Computed values

Calculations on an antimony atom occupying a silicon lattice site in La<sub>4</sub>SiAs<sub>2</sub>Se (P2/m) (1 in 4) with DFT-PBEsol (remark: doubtful: the average over energy may be far from the value at the Fermi level itself, and can even change the other way) yield a DOS within ~0.4 eV of E<sub>F</sub> of 0.285 states/eV per atom.

With r²SCAN+SOC, we obtain for the (110) surface of Y2AuAg3 (P4mm) (5.2 Å film) a DOS within ~0.2 eV of E<sub>F</sub> of 0.829 states/eV per atom.